Simulation summary

PET-OMAD-S (machine-learned potential) predicts that hexagonal BiZn2 [P63/mmc] has a heat of formation of 0.2 eV/atom.

GGA-PBE gives trigonal GaBaCuF6 [P312] a heat of formation of -2.7 eV/atom.

GGA-PBEsol predicts that tetragonal NiTiSi4 [P4/mmm] has a heat of formation of -0.4 eV/atom.

GGA-PBEsol predicts that orthorhombic Mo3TiN2 [Imm2] has a heat of formation of -0.8 eV/atom.